DFT results

Q: What does DD-r2SCANH with spin-orbit coupling give for Ag2BeSnS4 [I-4]?
A: The calculated band gap is 2.35 eV.

Q: What does HSE06 hybrid DFT give for BaSrZrSnO6 [F-43m]?
A: The calculated band gap is 6.02 eV.

Task: estimate the r2SCAN meta-GGA result for CeMgAu [P-62m].
Answer: calculated band gap 0.00 eV

Q: What does r2SCANh give for ordered Ge0.5Si0.5S2 [I-4]?
A: The calculated band gap is 3.52 eV.

Q: What does HSE06 hybrid DFT give for BaAs2 [Pc]?
A: The calculated band gap is 0.82 eV.

Q: What does HSE06 hybrid DFT give for La3BiO6 [P2_1/c]?
A: The calculated band gap is 3.53 eV.

Task: estimate the HSE06 hybrid DFT result for RbV3O8 [P2_1/m].
Answer: calculated band gap 3.46 eV

Task: estimate the r2SCAN meta-GGA result for CuBe2GaSe4 [I-4].
Answer: calculated band gap 1.74 eV

Task: estimate the HSE06 hybrid DFT result for InSiSe3 [P-31m].
Answer: calculated band gap 1.64 eV

Task: estimate the TASK result for LiAlTe2 (lithium aluminum ditelluride) [I-42d].
Answer: calculated band gap 3.78 eV

Task: estimate the HSE06 hybrid DFT result for K2CdSnO4 [C2].
Answer: calculated band gap 3.23 eV

Q: What does HSE06 hybrid DFT give for BaPbCl2F2 [P4mm]?
A: The calculated band gap is 5.10 eV.

Task: estimate the r2SCAN meta-GGA result for CaMnPF [P4/nmm].
Answer: calculated band gap 0.77 eV

Q: What does HSE06 hybrid DFT give for Cu2ZnSiTe2Se2 [C2]?
A: The calculated band gap is 1.39 eV.

Q: What does HSE06 hybrid DFT give for Cs2HfTe3O12 [R-3m]?
A: The calculated band gap is 3.38 eV.

Q: What does r2SCAN meta-GGA give for Ag2Ga2TeS3 [C2]?
A: The calculated band gap is 1.31 eV.

Q: What does HSE06 hybrid DFT give for PbAuO2 [P-1]?
A: The calculated band gap is 1.28 eV.

Q: What does r2SCAN+rVV10 give for LaLuAl4 [R-3m]?
A: The calculated band gap is 0.00 eV.

Task: estimate the r2SCAN meta-GGA result for Y8ZrN6 [R-3].
Answer: calculated band gap 0.00 eV

Q: What does r2SCAN+rVV10 give for PbSnS2 [P2_1/m]?
A: The calculated band gap is 1.00 eV.
Measurements on PbSnS2 (Pnma) find an optical gap of 1.05 eV.

Task: estimate the HSE06+D3 result for chalcopyrite MgSnAs2.
Answer: calculated band gap 1.47 eV

Task: estimate the r2SCAN0 result for Na3Lu(PO4)2 [Pnnm].
Answer: calculated band gap 7.92 eV

Task: estimate the r2SCAN meta-GGA result for PdP3 (palladium triphosphide) [Im-3].
Answer: calculated band gap 0.00 eV

Task: estimate the r2SCAN meta-GGA result for Ta6W5Fe [Immm].
Answer: calculated band gap 0.00 eV